Calculated properties

r2SCAN predicts that the V-Fe-Rh compound V₂FeRh (space group P4/mmm) has a density of electronic states at εF of 0.90 per eV per atom.

r2SCAN predicts that YRu2Ge2 (space group I4/mmm) has a density of electronic states at εF of 0.44 per eV per atom.

r2SCAN predicts that FeRh5Cu2 (space group I4/mmm) has a density of electronic states at εF of 0.93 per eV per atom.

r2SCAN predicts that TaCo (space group P63/mmc) has a density of electronic states at εF of 0.82 per eV per atom.

r2SCAN predicts that the Ba-Ag-Au-Ga compound BaAgAu₂Ga₂ (space group P3̄m1) has a density of electronic states at εF of 0.39 per eV per atom.

r2SCAN predicts that copper nickel selenide (Cu₃Ni₃Se₈) (space group R3̄m) has a density of electronic states at εF of 0.55 per eV per atom.

r2SCAN gives copper aluminum germanide (Cu₈Al₂Ge) (space group C2/m) a density of electronic states at εF of 0.26 per eV per atom.

r2SCAN gives Ti2AuGa (space group P4/mmm) a density of electronic states at εF of 0.56 per eV per atom.

r2SCAN predicts that body-centered cubic Ra has a density of electronic states at εF of 1.02 per eV per atom.

r2SCAN predicts that the Y-Ag-In compound YAgIn (space group P6̄2m) has a density of electronic states at εF of 0.39 per eV per atom.

r2SCAN gives the Mo-Pt-Al compound MoPt₆Al (space group P4/mmm) a density of electronic states at εF of 0.52 per eV per atom.

r2SCAN predicts that the Zr-Fe-Ru compound Zr₄Fe₃Ru (space group P4/mmm) has a density of electronic states at εF of 0.31 per eV per atom.